First-principles data

With GGA-PBE, we obtain for NbScH2 [Pmmm] (+2.4% (100) biaxial strain) a frequency of the lowest Γ-point optical mode (negative values denote imaginary frequencies) of 142.7 cm⁻¹.
Calculations on SiGeO4 [Cmmm] (-2.25% (001) biaxial strain) with GGA-PBEsol yield a frequency of the lowest Γ-point optical mode (negative values denote imaginary frequencies) of 174.2 cm⁻¹, a mean clamped-ion dielectric constant of 3.838 and a directionally averaged long-wavelength refractive index of 1.959.
Calculations on HfSiO4 [I41/amd] (+1.12% shear strain between [100] and [001]) with PET-OMat-S (machine-learned potential) yield a frequency of the lowest Γ-point optical mode (negative values denote imaginary frequencies) of 144.7 cm⁻¹.
With GGA-PBE, we obtain for SnPbBi2O6 [R-3] a frequency of the lowest Γ-point optical mode (negative values denote imaginary frequencies) of 59.29 cm⁻¹, a mean clamped-ion dielectric constant of 5.811 and a directionally averaged long-wavelength refractive index of 2.411.